Computed values

According to RPBE on r2SCAN geometries, the recoil ejection of SH from the surface of monolayer MoS2 decorated with H at 1.4 per nm² (kick along the outward normal to the group SH as a whole, which has 3 S-Mo bonds to the surface and whose S lies 1.06 Å below the highest atom, 1.40 nm² cell at 0 K) (remark: not checked against measurements) has a frozen-geometry removal energy E_rem of neutral SH of 2.42 eV.